rev-vdW-DF2 gives the band of the Mo-Cl stretch of Cl bonded to Mo (one mode per cell) at the reacting site before the step O-H* + O-MoO2Cl* → (O)2MoO2* + HCl (earlier: MoO2Cl2 binds at O-H and loses Cl as HCl) on hydroxylated (001) face of monoclinic-phase HfO2 with bridge-bonded OH at an areal density of 7.6 nm⁻² (computational cell 1.1 nm² in area) (remark: such values missed their lab check in r2SCAN+rVV10; less sure, as it couples to atoms that were held) a vibrational frequency in the harmonic approximation of 312 1/cm.

GGA-PBEsol gives the band of the bend of OH bonded to Si (mixed with the Si-O stretch of OH bonded to Si; one mode per cell) at the reacting site before the step O-HfBr3* + H2S → O-HfBr2(SH)* + HBr (earlier: HfBr4 binds at O-H and loses Br as HBr) on SiO2(101) (α-cristobalite, 4.9 single silanols/nm²) (computational cell 1.6 nm² in area) (remark: such values missed their lab check in r2SCAN+rVV10) a vibrational frequency in the harmonic approximation of 900 1/cm.

rev-vdW-DF2 predicts that the band of the Si-H stretch of SiH bonded to three Si (one mode per cell) at the reacting site before the step H* + H* → H2(g) (at neighbouring atoms of two dimers in one row (Si-H and Sn-H)) on hydrogen-covered 2×1 silicon (001) surface (computational cell 2.4 nm² in area) has a vibrational frequency in the harmonic approximation of 2080 1/cm.

GGA-PBEsol gives the band of the bend of CH bonded to two C and Ru (mixed with the C-C stretch of CH bonded to two C and Ru; twist of CH2 bonded to two C; the 2nd highest in wavenumber of 5 such; 4 modes per cell) at the reacting site after the step Ru(EtCp)2 → C14H17Ru* + H* (Ru(EtCp)2 dissociates at a C-H bond of an ethyl's CH3) on pristine Ir(111) slab (computational cell 1.0 nm² in area) (remark: such values missed their lab check in r2SCAN+rVV10; the product may have lower forms) an intensity-weighted band centre (harmonic) of 1213 1/cm.

r2SCAN+rVV10 predicts that the band of the rock of CH2 bonded to C and Zn (one mode per cell) at the reacting site after the step ZnEt2 → ZnEt* + Et* on pristine Mo(110) slab (computational cell 1.1 nm² in area) (remark: such values missed their lab check in r2SCAN+rVV10; the product may have lower forms) has a vibrational frequency in the harmonic approximation of 581 1/cm and a harmonic frequency ω of the deuterated analog (D for H) of 438 1/cm.

GGA-PBEsol gives the band of the symmetric Si-C stretch of CH3 bonded to Si (one mode per cell) at the reacting site after the step O-H* + SiMe3(NMe2) → O-SiMe3* + HNMe2 on hydroxylated hexagonal La2O3(0001) surface with 10.0 OH/nm² (computational cell 1.2 nm² in area) (remark: such values missed their lab check in r2SCAN+rVV10; one of several forms of this termination; the product may have lower forms) a vibrational frequency in the harmonic approximation of 597 1/cm.

RPBE at r2SCAN's lattice gives a pair made of substitutional B on the Si site and substitutional Mg on the Si site in 4H-silicon carbide (4H polytype, charge -1, C1 symmetry, local vibrational mode: the 3rd highest of 3, mostly of atoms other than the defect's B, in a phonon gap) (remark: its lab check passed, but had no case like this; the ground state's spin is unsure) a vibrational frequency in the harmonic approximation of 650 1/cm.

r2SCAN+rVV10 gives the band of the rock of CH3 bonded to Al (the lower in wavenumber of 2 such; 2 modes per cell) at the reacting site after the step O-H* + AlMe3 → O-AlMe2* + CH4 on OH-terminated amorphous InGaZnO4 (6.9 OH nm⁻²) (computational cell 1.2 nm² in area) (remark: such values missed their lab check in r2SCAN+rVV10; one small patch, and a learned potential made the glass; the product may have lower forms) an intensity-weighted band centre (harmonic) of 602 1/cm and a harmonic frequency ω of the deuterated analog (D for H) of 458 1/cm.

RPBE at r2SCAN's lattice gives C on O's site next to Ti on Zr's site in monoclinic ZrO2 (P21/c) (charge +4, at a 3-fold site of O, C1 symmetry, local vibrational mode: the highest of 2, mainly a stretch of O-C) (remark: its lab check passed, but had no case like this; the structure may be metastable in r2SCAN) a vibrational frequency in the harmonic approximation of 1428 1/cm.

GGA-PBEsol predicts that the band of the Al-F stretch of F bonded to Al and Mo (the lower in wavenumber of 2 such; 3 modes per cell) at the reacting site after the step MoF6 → MoF5* + F* on bare Al(111) (1.1 nm² cell) (remark: such values missed their lab check in r2SCAN+rVV10; the product may have lower forms) has an intensity-weighted band centre (harmonic) of 508 1/cm.

GGA-PBEsol predicts that the band of the symmetric C-H stretch of CH3 bonded to N (2 modes per cell) at the reacting site after the step SiMe3(NMe2) → SiMe3* + NMe2* on pristine Ag(111) slab (computational cell 1.2 nm² in area) (remark: such values missed their lab check in r2SCAN+rVV10; the product may have lower forms) has an intensity-weighted band centre (harmonic) of 2828 1/cm.

rev-vdW-DF2 predicts that the band of the bend of CH bonded to two C and two W (mixed with the bend of CH bonded to two C and W; the 5th highest in wavenumber of 5 such; one mode per cell) at the reacting site after the step RuCp2 → Ru(C5H5)* + C5H5* on pristine W(110) slab (computational cell 1.1 nm² in area) (remark: such values missed their lab check in r2SCAN+rVV10; the product may have lower forms) has a vibrational frequency in the harmonic approximation of 720 1/cm.

HSE06 at r2SCAN's lattice predicts that a pair made of substitutional Fe on the Ga site and substitutional P on the N site in α-gallium nitride (charge 0, C3v symmetry, local vibrational mode: the 2nd highest of 2, mainly a stretch of Fe-P, in a phonon gap) (remark: its lab check passed, but had no case like this) has a vibrational frequency in the harmonic approximation of 448 1/cm.

r2SCAN+rVV10 predicts that the band of the antisymmetric C-H stretch of CH3 bonded to C (2 modes per cell) at the reacting site after the step O-H* + Ru(EtCp)2 → O-Ru(EtCp)* + EtCpH on hydroxylated α-Al2O3(0001), with 15.3 bridging OH per nm² (1.4 nm² cell) (remark: such values missed their lab check in r2SCAN+rVV10; the product may have lower forms) has an intensity-weighted band centre (harmonic) of 3084 1/cm, a ν_anh (Morse estimate) of 2954 1/cm and a harmonic frequency ω of the deuterated analog (D for H) of 2283 1/cm.

r2SCAN+rVV10 gives a gain peak (mostly the Ge-H stretch of GeH bonded to three Ge) in the infrared difference spectrum (after less before, reacting groups only, field normal to the surface, 20 cm-1 line width) of the step S-H* + MoO2Cl2 → S-MoO2Cl* + HCl on (2×1)-reconstructed Ge(100) surface with each dimer capped by one SH and one H and all SH on the same side of the row (computational cell 1.3 nm² in area) (remark: the product may have lower forms) a vibrational frequency in the harmonic approximation of 2079 1/cm.

r2SCAN+rVV10 gives the band of the bend of SiH bonded to three Ru (mixed with the antisymmetric stretch of H bonded to Ru and Si; symmetric stretch of H bonded to Ru and Si; the highest in wavenumber of 3 such; one mode per cell) at the reacting site before the step Cl* + SiH3* → SiH3Cl (earlier: SiH3Cl dissociates at its bond to Cl) on pristine Ru(0001) slab (computational cell 1.0 nm² in area) (remark: such values missed their lab check in r2SCAN+rVV10) a vibrational frequency in the harmonic approximation of 728 1/cm and a harmonic frequency ω of the deuterated analog (D for H) of 526 1/cm.

HSE gives C on S's site next to Re on Mo's site in 2H-MoS2 (P63/mmc) (2H polytype, at the measured lattice, charge +1, Cs symmetry, local vibrational mode: the 3rd highest of 3) a vibrational frequency in the harmonic approximation of 612 1/cm.

r2SCAN+rVV10 predicts that the band of the twist of NH2 bonded to Hf and Si (one mode per cell) at the reacting site after the step N-H* + HfCl4 → N-HfCl3* + HCl on amorphous Si3N4 with surface NH2 (4.3 nm⁻²) and NH (4.3 nm⁻²) (computational cell 1.2 nm² in area) (remark: such values missed their lab check in r2SCAN+rVV10; one small patch, and a learned potential made the glass; the product may have lower forms) has a vibrational frequency in the harmonic approximation of 932 1/cm and a harmonic frequency ω of the deuterated analog (D for H) of 711 1/cm.

GGA-PBEsol predicts that the band of the bend of CH bonded to two C and Rh (mixed with the C-C stretch of CH bonded to two C and Rh; the 3rd highest in wavenumber of 6 such; 2 modes per cell) at the reacting site after the step RuCp2 → Ru(C5H5)* + C5H5* on pristine Rh(111) slab (computational cell 1.0 nm² in area) (remark: such values missed their lab check in r2SCAN+rVV10; the product may have lower forms) has an intensity-weighted band centre (harmonic) of 1016 1/cm.